First-principles data

PBEsol + Kubo-Greenwood gives the amorphous phase of Co35Mo65 (melt-quench structure, spins initialised parallel, frozen ions) (remark: this method missed its lab check on glasses; a learned potential made the glass) a residual resistivity of one spin channel alone (spin parallel to the starting moments) of 210 μΩ cm and a residual resistivity of one spin channel alone (spin antiparallel to the starting moments) of 210 μΩ cm. LDA + Kubo-Greenwood on PBEsol geometries gives a random distribution of silicon vacancies in titanium monosilicide (Pnma) (12.0 per 100 lattice sites, i.e. 24% of the Si sublattice, ferromagnetic initialization, static lattice, directionally averaged) (remark: may be somewhat high, as the method gives the perfect crystal a resistivity too; the host has few or slow carriers, so it may be off severalfold; the lattice partly rebuilt itself on relaxing; a cell changed shape, which a film might not allow; not fully relaxed; relaxed without spin) a residual resistivity of one spin channel alone (spin parallel to the starting moments) of 360 μΩ cm and a residual resistivity of one spin channel alone (spin antiparallel to the starting moments) of 360 μΩ cm.